First-principles data

PBEsol+D3 predicts that AsCaZn (space group C2/m, #12) has a lowest optical phonon at the zone centre (negative if imaginary) of 108.7 cm⁻¹.
PET-OMat-S (machine-learned potential) gives TaTi3Al8 (space group Cm) a lowest optical phonon at the zone centre (negative if imaginary) of 111.0 cm⁻¹.
PET-OMat-S (machine-learned potential) predicts that MnCo3Pt2Ni2 (space group P-4m2) has a lowest optical phonon at the zone centre (negative if imaginary) of 93.36 cm⁻¹.
PET-OMat-S (machine-learned potential) predicts that Cu2Ga2Sn (space group P-3m1, #164) has a lowest optical phonon at the zone centre (negative if imaginary) of 61.88 cm⁻¹.
GGA-PBEsol predicts that AlBaInO4 (space group I4mm, #107) has a lowest optical phonon at the zone centre (negative if imaginary) of -116.9 cm⁻¹.
SevenNet-l3i5 (machine-learned potential) predicts that TaRhGa (space group Pnma) has a lowest optical phonon at the zone centre (negative if imaginary) of 52.20 cm⁻¹.
MACE-MPA-0 (machine-learned potential) gives Lu2WMo (space group P4mm) a lowest optical phonon at the zone centre (negative if imaginary) of 55.04 cm⁻¹.
PET-MAD-S 1.6 (machine-learned potential) gives RhRuZr6 (space group I4/mmm, #139) a lowest optical phonon at the zone centre (negative if imaginary) of 113.8 cm⁻¹.